First-principles data

- PbNiBiF in P4/nmm, tetragonal: HSE D(E) averaged from about 0.2 eV below to about 0.2 eV above E_F 0.378 states/eV per atom
- In6AlAsP2Sb4 in Cm: PET-MAD-S 1.6 (machine-learned potential) G_H 24.69 GPa, modulus of elasticity (Hill average) 63.76 GPa, Poisson's ratio (Hill) 0.291, hardness (Vickers, empirical estimate) 3.728 GPa, polycrystalline longitudinal elastic wave velocity v_l 3.984 km/s, S-wave velocity of the polycrystalline material 2.163 km/s
- Pd2CoNi4 in Imm2, orthorhombic, on the lattice of Fe2CoNi4: GGA-PBEsol mean nearest-neighbour distance 2.366 Å, ⟨d⟩ from the Pd site to its 12 NNs 2.499 Å
- Cd2SbPO6 in Cmcm, orthorhombic: GGA-PBEsol ΔH_f -1.7 eV per atom
- MgGa2Te4 in Ama2, orthorhombic: v2-sregTM theoretical direct gap E_g,dir 0.526 eV
- Y3AgPd2Si2Ge in Amm2, orthorhombic: DFT-LDA D(E) averaged from about 0.2 eV below to about 0.2 eV above E_F 0.576 states/eV per atom
- YAgSe2 in C2/m: r²SCAN theoretical direct gap E_g,dir 2.142 eV
- UPdPt4 in F-43m, cubic: GGA-PBEsol D(E) averaged from about 0.2 eV below to about 0.2 eV above E_F 0.937 states/eV per atom
- LiFeHfZrO6 in R3, rhombohedral: HSE density 6.226 g/cm3, mean nearest-neighbour distance 2.020 Å, length of lattice vector a 5.325 Å, unit cell dimension c 13.96 Å, ⟨d⟩ from the Zr site to its 3 NNs 2.015 Å
- Fe2Rh3Ge in P-3m1: MS1 net magnetic moment μ 1.3 Bohr magnetons per atom
- RbAlP in C2/m, monoclinic: GGA-PBEsol (remark: doubtful) static dielectric constant ε_0 12
- CaInF6 in Fm-3m, -3% biaxial strain in the (001) plane: GGA-PBEsol strain-induced change in total energy 17.16 meV atom⁻¹, mean biaxial stress (tension positive) -4.872 GPa
- BaSrGa2Cl10 in Imm2, orthorhombic: r²SCAN theoretical energy gap 2.9 eV
- InAl3PSb3 in Pmm2, orthorhombic: r²SCAN bulk elastic modulus 59 GPa
- BeZn3Se4 in P-43m, cubic, +3% uniaxial strain along [001]: DD-r2SCANH theoretical direct gap E_g,dir 3.261 eV
- NaSO4 in P-1, triclinic: DD-r2SCANH theoretical energy gap 10.1 eV